Calculated properties

Within PBEsol ΔSCF on r2SCAN+rVV10 geometries, a surface Ru atom (bonded to 9 Ru, and to C of the adsorbate; 0.1 Å above the adsorbate-free surface's top heavy atom; one of 2 alike) beside the adsorbed product of the step W(CO)5* → W(CO)4* + CO* (earlier: W(CO)6 dissociates at its bond to CO) on adsorbate-free Ru(0001) (coverage 0.99 per nm²) (remark: its lab check passed, but had no case like this; the product may have lower forms) is found to have a core-level Ru 3d5/2 binding energy (from the Fermi level, calibrated to one measured line) of 279.85 eV and a core-level Ru 3d5/2 binding-energy shift (relative to the substrate's own line) of -0.14 eV.